Calculated properties

Pb_Ga in rhombohedral GaSbP6 [R3m, #160] ((0001) biaxial strain ε∥ = +2% (ordered-cell indexing), 1 of 4 sublattice sites) was studied in PBEsol, where its N(E) within ~0.4 eV of EF equals 0.221 states/eV per atom.

the (100) D023 zirconium trialuminide surface (film 4.0 angstroms in thickness) was studied in PBEsol, where its work function equals 4.01 eV. Experimentally, ZrAl3 (phase not stated) has a work function of 3.31 eV (1400 K, approximate).

Within vdW-DF-C09, YScInN3 [Imm2] is found to have a calculated widest gap in the density of states around EF of 1.119 eV and a calculated energy of the lowest unoccupied state relative to the highest occupied state of 1.119 eV.

orthorhombic ZrSc3B2C4 [Amm2, #38] was studied in LDA (remark: doubtful: it includes the strain energy of another functional's geometry), where its heat of formation equals -0.66 eV/atom.

H_i[0] in monoclinic ordered WGe0.75Si1.25 [Cm, #8] (36 atoms/cell) was studied in PBEsol, where its N(E) within ~0.4 eV of EF equals 0.177 states/eV per atom.

Within rigid-ion Morse (force field), Ba2SnTiO6 [P4/mmm] is found to have a V/N of 13.4 A^3/atom.

the (11-20) trigonal Sn2GeSeTe2 surface [P3m1, #156] (film 8.7 angstroms in thickness) was studied in HSE06@PBE, where its E_vac − E_CBM equals 3.87 eV.

S_N (site 1 of 2) in monoclinic Hf5C2N3 [C2/m, #12] (site fraction 1/9) was studied in PBE, where its substitution energy E_sub equals 2.34 eV.